Computed values

Q: What does harmonic transition-state theory on RPBE//rev-vdW-DF2 give for the reaction Al(Me-amd)(CH3)* → Al(CH3)* + Me-amd* on Ru(0001) (Me-amd: N,N'-dimethylacetamidinate)?
A: The 200 °C forward rate constant, log10(k/s⁻¹) is 12.1, the 300 °C forward rate constant, log10(k/s⁻¹) is 12.4, the 400 °C forward rate constant, log10(k/s⁻¹) is 12.6 and the log10(k_rev/s⁻¹) at 300 °C, per site at unit coverages is 9.0.

Task: estimate the harmonic transition-state theory on r2SCAN+rVV10//rev-vdW-DF2 result for the surface reaction CH2C(O)CHC(CH2)O_ads → CH2C(O)CHC(CH)O_ads + H_ads on single-crystal Mo(321) (remark: the same calculation in rev-vdW-DF2 missed its lab check on barriers).
Answer: 200 °C forward rate constant, log10(k/s⁻¹) 9.6, 300 °C forward rate constant, log10(k/s⁻¹) 10.2, 400 °C forward rate constant, log10(k/s⁻¹) 10.6 and log10(k_rev/s⁻¹) at 300 °C, per site at unit coverages 1.6